Computed values

RbCoMn2O6 [P-31m], temperature: 300, mass of: Rb, mass: 39.1 by Boltzmann equation in r2SCAN+U, with Rb's mass set to 39.1 → ratio of the best direction's lattice thermal conductivity to the worst's at 300 K by the Boltzmann equation in r2SCAN+U, with one element's mass changed 16.43, mean width of the phonons, as a share of their frequency, at 300 K by the Boltzmann equation in r2SCAN+U, with one element's mass changed 0.70 %, share of the lattice thermal conductivity that is tunnelling between modes at 300 K by the Boltzmann equation in r2SCAN+U, with one element's mass changed 1.00 %, share of the heat-carrying phonons' scattering that is by four-phonon collisions at 300 K by the Boltzmann equation in r2SCAN+U, with one element's mass changed 10.0 %, free path beyond which half of the heat is carried at 300 K by the Boltzmann equation in r2SCAN+U, with one element's mass changed 33.8 nm